First-principles data

[r2SCAN+rVV10] C6H7FO3 [P1, no. 1], P = 4 GPa: directionally averaged hole effective mass (harmonic mean) = 5.014 mₑ
[optB88-vdW] CdZnSnO4 [Pmma, no. 51] (remark: doubtful): directionally averaged hole effective mass (harmonic mean) = 3.123 mₑ
[LAK] BaMoSe4 [I4_1/a, no. 88]: directionally averaged hole effective mass (harmonic mean) = 1.052 mₑ
[r2SCAN+D3(BJ)-ATM] RbCl [R3m]: directionally averaged hole effective mass (harmonic mean) = 1.867 mₑ
[DFT-PBEsol] Ba2CdSe2F2 [P-4m2, no. 115], under +3.6% shear between [100] and [001]: directionally averaged hole effective mass (harmonic mean) = 0.769 mₑ, median photon energy of the optical transitions = 5.441 eV, strain energy per atom = 3.094 meV atom⁻¹, shear stress σ_s = 1.132 GPa
[r2SCAN+D3(BJ)] TeO2 [Ima2]: directionally averaged hole effective mass (harmonic mean) = 1.542 mₑ
[mBEEF] BaMgC2N4 [R-3m, no. 166] (remark: doubtful): directionally averaged hole effective mass (harmonic mean) = 1.129 mₑ
[DFT-r2SCAN] Li14P2N6O3 [P-3, no. 147], +1.2% (0001) biaxial strain (remark: doubtful): directionally averaged hole effective mass (harmonic mean) = 2.608 mₑ